DFT results

compound & space group & system & functional & work function [eV] \\
\hline
CaRhIn & Pnma & (2 1 0) surface plane & r²SCAN & 3.60 \\
Y3AuO & Pnma & (120) surface & r²SCAN+rVV10 & 3.09 \\